Compound  Symmetry  Case  Method  Remark  Result
monoclinic HfO2  P21/c  N on O's site, on the O site with 4 Hf neighbours at a mean 2.20 Å, net spin 1 μB at charge 0 and 0 μB at charge -1, in a metastable form at charge 0  DD-r2SCAN + one-dimensional multiphonon theory with HSE06 coupling  one charge is never the lowest (negative U); the host also self-traps holes; other routes probably dominate; depends on where the coupling is taken; such values missed their lab check badly, and real capture can be far faster  direct multiphonon capture cross-section at 300 K (hole capture at charge -1) 6.4e-17 cm²
4H-silicon carbide  -  C_{Si}–Hᵢ complex, on the quasi-cubic site of Si, net spin 1 μB at charge 0 and 0 μB at charge -1  HISS + one-dimensional multiphonon theory with HSE06 coupling  other routes probably dominate; depends on where the coupling is taken; such values missed their lab check badly, and real capture can be far faster  direct multiphonon capture cross-section at 300 K (hole capture at charge -1) 1.1e-23 cm²
beta-silicon nitride  -  Rhᵢ, net spin 1 μB at charge -2 and 0 μB at charge -3  r2SCAN + one-dimensional multiphonon theory with HSE06 coupling  one charge is never the lowest (negative U); the same atoms are lower as another defect; the repulsion is overstated; such values missed their lab check badly, and real capture can be far faster  direct multiphonon capture cross-section at 300 K (electron capture at charge -2) 1.8e-19 cm²
wurtzite gallium nitride  P6₃mc, No. 186  Mn_{Ga}, net spin 3 μB at charge +1 and 4 μB at charge 0  HSE06 + one-dimensional multiphonon theory  from an extrapolated curve; other routes probably dominate; such values missed their lab check badly, and real capture can be far faster  direct multiphonon capture cross-section at 300 K (electron capture at charge +1) 3.9e-23 cm²; direct multiphonon capture cross-section at 150 K (electron capture at charge +1) 1.4e-23 cm²; direct multiphonon capture cross-section at 450 K (electron capture at charge +1) 2.1e-22 cm²; direct multiphonon capture coefficient at 300 K (electron capture at charge +1) 1e-15 cm³/s; activation energy of the capture cross-section near 300 K (electron capture at charge +1) 0.08 eV
diamond cubic Si  Fd-3m  B on Si's site next to a vacancy of Si, net spin 1 μB at charge 0 and 2 μB at charge -1  r2SCAN + one-dimensional multiphonon theory with HSE06 coupling  the spin is unsure; the carrier changes its orbital on the way; from an extrapolated curve; other routes probably dominate; such values missed their lab check badly, and real capture can be far faster  direct multiphonon capture cross-section at 300 K (hole capture at charge -1) 6.2e-18 cm²
IGZO (InGaZnO₄)  P2/m, No. 10  V_{In}, with its cations ordered, on the In site with 6 O neighbours at a mean 2.19 Å, net spin 2 μB at charge -1 and 1 μB at charge -2  DD-r2SCAN + one-dimensional multiphonon theory with HSE06 coupling  one charge is never the lowest (negative U); from an extrapolated curve; such values missed their lab check badly, and real capture can be far faster  direct multiphonon capture cross-section at 300 K (electron capture at charge -1) 4.8e-19 cm²